Computed values

Compound & Case & Theory & Remark & Result \\
\hline
Zn at the bcc Mo Σ13 (431)[-111] symmetric tilt boundary & substituting on the most open Mo site, one solute atom per 1.01 nm² & DFT-r2SCAN & this method missed its lab check & ΔE_seg (bulk Mo substitutional reference, negative = exothermic segregation) -0.11 eV \\
reactant adduct in the vapor-phase ligand-exchange step HfF4 + AlH(CH3)2 → HfHF3 + Al(CH3)2F & singlet & PW6B95-D3(BJ)//ωB97X-D3(BJ) & not checked against measurements & ΔH_298 with respect to the isolated reactants -90.2 kJ mol⁻¹ \\
gas-phase dissociative electron attachment e⁻ + GeH2(OMe) → GeH(OMe)⁻ + H & - & PBE0-D3(BJ)//ωB97X-D3(BJ) & not checked against measurements & 0 K thermochemical threshold energy 1.08 eV \\
polar Pca2₁ phase of HfO2 with 3.12 cat.% Sr and compensating vacancies on 1.56% of O sites & (111) film at +1% biaxial strain, one quasi-random Hf31SrO63 cell, uniform polarization reversal with the polar and spacer layers swapping roles & HSE06 on r²SCAN+rVV10 geometries & not checked against measurements; may be too low, as this method's own top may lie elsewhere; another path to the same state is lower & ferroelectric switching energy barrier 50.0 meV per formula unit \\
Si dangling bond with three Si back-bonds near the SiO2/Si0.75Ge0.25(001) interface, the Si0.75Ge0.25 strained to Si & 0.8 Å into the Si0.75Ge0.25 from interface 2, total charge -1, reaction: Si-H + H in a bond of the channel → bare Si + H2 & r²SCAN + transition-state theory with a kT/h prefactor & one path at one site in one model; the bonds that change differ from those named; the products have a lower arrangement; the same calculation in HSE06 missed its lab check & decadic logarithm of the ZPVE-corrected rate constant of the reverse reaction in s⁻¹ at 125 °C 8.7; decadic logarithm of the ZPVE-corrected rate constant of the reverse reaction in s⁻¹ at 400 °C 10.6 \\
(2×1) reconstruction of clean Si(001) & band of the antisymmetric Si-C stretch of C bonded to four Si (mixed with the motion of the slab's own bonds; twist of SiH2 bonded to C and Si; one mode per cell) at the reacting site after the step Si2H6(g) → Si2H5* + H* (at the two atoms of one dimer (bare Si and bare C)), 2.4 nm² cell & r²SCAN+rVV10 & the product may have lower forms; less sure, as it couples to atoms that were held & weight of the assigned motion in the band 29 % \\
SiH3I* on Si/Ti-terminated Ti5Si3(0001) & - & RPBE//rev-vdW-DF2 & the same calculation in rev-vdW-DF2 missed its lab check; its magnetic state may differ from rev-vdW-DF2's; the program warned about an electronic state; an adsorbate has partly split & energy of adsorption (negative = exothermic) -1.87 eV; formation energy (gas-phase references: SiH4, HI, H2) -2.48 eV \\
the gas-phase dissociation CFClI2 → CFI2 + Cl & - & r²SCAN-D4//ωB97X-D3(BJ) & not checked against measurements & 0 K bond dissociation energy 2.94 eV \\